Relaxed structures from a DFT study of Mg on Al's site next to Ti on Al's site in AlN (P63mc)

They can include metastable forms, forms that only their symmetry keeps from distorting, and reference structures, such as a clean host or a free molecule. Many lattices were held, and may come from another functional. Learned potentials proposed many of the starting structures, and made any amorphous part.

A supercell with the defect (78 Al, 1 Mg, 80 N and 1 Ti atoms, charge -1, net moment 1 μB), relaxed in HSE06:
160
Lattice="-12.4285 0 0 6.2142 -5.3817 9.9579 -1.5536 13.4542 0" pbc="T T T"
Al -1.56 4.492 0
Al -12.425 7.171 0
Al -9.315 7.164 0.003
Al -3.12 7.162 0.001
Al -6.22 12.559 0.002
N -7.745 -0.896 1.903
N -4.683 -0.893 1.902
N -1.676 -0.838 1.862
N -9.303 1.821 1.904
N -6.215 1.797 1.898
N -3.123 1.816 1.898
N -0.005 1.798 1.907
N -10.871 4.479 1.903
N -7.759 4.494 1.901
N -4.67 4.483 1.899
N -1.558 4.484 1.901
N -3.126 7.144 1.901
N 0.011 7.148 1.9
N -9.318 7.167 1.905
N -6.216 7.176 1.9
N -1.566 9.725 1.86
N -10.874 9.858 1.907
N -7.769 9.863 1.904
N -4.665 9.865 1.902
N -10.774 -0.837 2.025
Ti -1.519 11.679 2.365
Al -10.854 0.938 2.51
Al -7.767 0.896 2.485
Al -4.664 0.9 2.485
Al -1.574 0.916 2.487
Al -9.31 3.599 2.491
Al -6.217 3.585 2.489
Al -3.114 3.597 2.488
Al -0.003 3.59 2.488
Al -10.868 6.269 2.492
Al -7.763 6.282 2.497
Al -4.674 6.27 2.496
Al -1.556 6.276 2.486
Al -3.122 8.935 2.49
Al 0.004 8.941 2.487
Al -9.322 8.963 2.49
Al -6.216 8.967 2.493
Al -10.834 11.657 2.511
Al -7.768 11.659 2.493
Al -4.693 11.666 2.493
N -9.295 -1.802 4.414
N -6.208 -1.793 4.392
N -3.109 -1.792 4.391
N -7.765 0.898 4.391
N -4.66 0.898 4.389
N -1.556 0.906 4.389
N 1.56 0.925 4.413
N -9.315 3.597 4.394
N -6.216 3.587 4.389
N -3.108 3.591 4.387
N -0.002 3.595 4.39
N -7.763 6.282 4.397
N -4.668 6.279 4.396
N -1.554 6.279 4.385
N 1.557 6.278 4.392
N -9.319 8.964 4.39
N -6.213 8.966 4.394
N -3.108 8.966 4.386
N 0.004 8.964 4.388
N 0.003 -1.793 4.454
Al -7.758 -0.896 4.989
Al -4.658 -0.897 4.983
Al -1.547 -0.894 4.976
Al 1.562 -0.892 4.961
Al -9.314 1.802 4.985
Al -6.214 1.793 4.978
Al -3.108 1.796 4.979
Al -0.001 1.799 4.983
Al -7.764 4.489 4.988
Al -4.662 4.483 4.978
Al -1.556 4.487 4.979
Al 1.554 4.485 4.979
Al -9.318 7.174 4.986
Al -6.216 7.177 5.009
Al -3.108 7.176 4.977
Al -0.001 7.174 4.977
Al -7.768 9.867 4.978
Al -4.656 9.868 4.977
Al -1.55 9.869 4.976
Al 1.556 9.862 4.983
N -6.221 -3.58 6.866
N -3.096 -3.581 6.867
N 0.001 -3.597 6.884
N 3.105 -3.59 6.882
N -7.763 -0.892 6.886
N -4.659 -0.898 6.882
N -1.557 -0.89 6.882
N 1.562 -0.893 6.876
N -6.212 1.789 6.878
N -3.107 1.793 6.878
N -0.003 1.798 6.883
N 3.112 1.793 6.881
N -7.767 4.48 6.884
N -4.658 4.473 6.865
N -1.556 4.484 6.879
N 1.551 4.482 6.876
N -9.324 7.176 6.882
N -6.217 7.175 6.914
N -3.1 7.178 6.866
N -0.002 7.174 6.873
Al 0.003 -1.794 7.447
Al -6.213 -1.793 7.476
Al -3.102 -1.792 7.472
Al 3.108 -1.792 7.463
Al -7.766 0.899 7.473
Al -4.658 0.896 7.47
Al -1.554 0.898 7.47
Al 1.554 0.896 7.462
Al -6.208 3.586 7.466
Al -3.108 3.586 7.474
Al -0.002 3.59 7.472
Al 3.103 3.584 7.468
Al -7.781 6.271 7.515
Al -4.641 6.267 7.481
Al -1.555 6.281 7.471
Al 1.547 6.278 7.465
Al -6.212 8.995 7.481
Al -3.109 8.967 7.47
Al -0.001 8.967 7.47
Al 3.11 8.974 7.466
N -4.658 -4.336 9.33
N -4.538 6.205 9.328
N -1.554 -4.485 9.372
N 1.554 -4.483 9.371
N 4.657 -4.468 9.36
N -6.227 -1.767 9.373
N -3.09 -1.765 9.37
N 0.001 -1.795 9.359
N 3.104 -1.788 9.366
N -4.657 0.895 9.369
N -1.546 0.899 9.369
N 1.545 0.889 9.364
N 4.656 0.903 9.373
N -6.204 3.575 9.359
N -3.093 3.561 9.372
N -0.002 3.586 9.37
N 3.079 3.556 9.358
N 4.546 6.211 9.394
N -1.534 6.276 9.366
N 1.519 6.274 9.355
Al 4.642 4.44 9.935
Mg -6.184 7.195 9.919
Al 3.064 7.182 9.935
Al -6.208 -3.57 9.953
Al -3.109 -3.565 9.953
Al -0.004 -3.588 9.952
Al 3.106 -3.582 9.955
Al -4.658 -0.899 9.956
Al -1.543 -0.89 9.955
Al 1.548 -0.9 9.952
Al 0.001 1.796 9.956
Al -4.644 4.48 9.952
Al -1.555 4.485 9.956
Al 1.551 4.486 9.954
Al -3.096 7.161 9.953
